First-principles data

- TaRu3Ge2 [P4/mmm], (110) surface, 8.5 Å film: HSE06 hybrid DFT density of electronic states g(E) within roughly 0.2 eV on either side of the Fermi level 0.296 states/eV per atom
- TiPdAl [P63/mmc], (10-10) surface, 11.5 Å film: HSE06 hybrid DFT density of electronic states g(E) within roughly 0.2 eV on either side of the Fermi level 0.604 states/eV per atom